Calculated properties

formula; symmetry; system; functional; remark; result
gallium arsenide; -; point defect Ta(i), spin magnetic moments of 2 and 1 μB in charge states +1 and 0, respectively; DFT-HSE06; -; "charge-state transition level (+/0) referenced to the VBM 1.29 eV; charge-state transition level (+/0) under the CBM 0.06 eV"
diamond cubic Si; Fd-3m; Au on Si's site next to Ge on Si's site, net spin 3 μB at charge 0 and 2 μB at charge -1, in a metastable form at charge -1; DFT-r2SCAN; "the spin is unsure; the pair isn't bound at some charges; this method missed its lab check"; "charge-state transition level (0/−) referenced to the VBM 0.57 eV; charge-state transition level (0/−) under the CBM 0.21 eV"
cubic ordered Ga0.25Al0.75P; No. 215; point defect As(i), ordered phase of the alloy; G0W0 from r2SCAN + r2SCAN relaxation energies; "a lower state may be missing; not converged with the cell's size; not checked against measurements"; charge-state transition level (+/−) referenced to the VBM 1.69 eV
HfZrO4; P21; Ag on Hf's site, an ordered alloy; DD-RSH-CAM; less sure for a partly filled d or f shell; "charge-state transition level (2−/3−) referenced to the VBM 3.28 eV; charge-state transition level (2−/3−) under the CBM 3.44 eV"